Simulation summary

[DFT (r2SCAN)] tetragonal Sn4PtIr (P4/mmm): a-axis length = 4.533 Å, unit-cell parameter c = 6.415 Å
[DFT (r2SCAN)] (100)-oriented tetragonal TlAuS2 surface (P4/mbm), 14.8 Å thick film: VBM depth below vacuum = 5.30 eV